Computed values

formula, space group, system, theory, result
hexagonal In₄Se₃S, P6₃mc, point defect P(S), "the study of a defect (r2SCAN+rVV10, against HSE06's band edges)", ΔHf of the defect at EF = E_VBM + Eg/2 in its most favorable growth limit 0.82 eV
tetragonal Cd₉Te₇Se₂, P4̄m2, point defect Agᵢ, r2SCAN+rVV10, ΔV_rel(Ag_i) 21.1 Å3; ΔM_tot of the cell on adding one Ag atom 0.00 Bohr magnetons
trigonal AlGeTe, P3m1, -, hybrid DFT (HSE06), calculated energy gap 0.5 eV
monoclinic Tl₂WO₄, C2, (111)-oriented surface, r2SCAN+rVV10, surface formation energy 0.3 J/m2